[AM05] Co2NiSi6 (space group P-3m1): formation energy from the elements = -0.58 eV per atom
[PET-MAD-S 1.6 (machine-learned potential)] cubic CuRu₂Nb (space group Fm3̄m): G_VRH = 72.68 GPa, VRH-averaged elastic modulus E = 194.9 GPa, elastic stiffness coefficient c11 = 275.9 GPa, elastic stiffness coefficient c12 = 168.4 GPa, elastic stiffness coefficient c44 = 88.91 GPa, νH = 0.341